Computed values

InGaZnO4 in P2/m, N on O's site, Ga and Zn ordered in rows, charge -1, Cs symmetry, atom: the defect's N, with 2 Ga and 2 Zn as neighbours by DFT-r2SCAN => highest local vibrational mode (LVM) frequency with only this atom allowed to move 715 cm^-1, Einstein-oscillator wavenumber ν̃_E for one atom vibrating along its second-stiffest axis in an otherwise rigid lattice 651 cm^-1, lowest principal Einstein frequency of the atom with the rest of the lattice held fixed 466 cm^-1
diamond cubic Si in Fd-3m, Ga on Si's site next to Sn on Si's site, charge 0, spin 1/2, about C3v symmetry, nucleus: Si with 4 Si at 2.35 to 2.36 Å, 7.74 Å from the atom with the most spin, mean of 3 alike by DD-PBE0 on HSE06 geometries (remark: probably depends on the cell's size) => integrated spin magnetization in the atom's Voronoi volume 0.011 electrons
substitutional N on the O site in amorphous In-Zn-O (In:Zn = 1:2), at the oxygen position bound to zinc at 1.92, 1.99 and 2.06 Å and to indium at 2.28 Å before defect formation by HISS (remark: a learned potential made the glass; not checked against measurements, and a related check on crystals missed; a single hole may be bound too weakly; one site in one model) => effective U of the defect -0.23 eV
Nb2F5 in Im-3m by rev-vdW-DF2 (remark: not checked against measurements; has imaginary modes; open d shells are described poorly without a U) => E_f -2.85 eV atom⁻¹